ZrRhB4 (Pbam, orthorhombic) by r²SCAN → reflectance (λ = 450 nm) 46 %, reflectance (λ = 550 nm) 49 %, reflectance (λ = 633 nm) 47 %, reflectance (λ = 650 nm) 48 %
Al2CO (Pna21) by r²SCAN → mean atoms-in-molecules (AIM) charge on Al 2.43 e, mean atoms-in-molecules (AIM) charge on C -3.05 e, mean atoms-in-molecules (AIM) charge on O -1.82 e